r2SCAN+rVV10 predicts that a B atom (in B2H5; bonded to 3 H and B, and to N of the surface; B-B 1.85 Å, B-surface N 1.54 Å) of reacted B2H6 (split into B2H5 (on N and Si) and H (on Si)) on clean (0001) surface of β-Si₃N₄ (surface coverage 0.67 nm⁻²) (remark: the surface is metastable, as it has a lower form; other products may be lower) has a shortest bond length B-H of 1.18 Å, a longest bond length B-H of 1.31 Å and a height above the adsorbate-free surface's top heavy atom of 0.9 Å.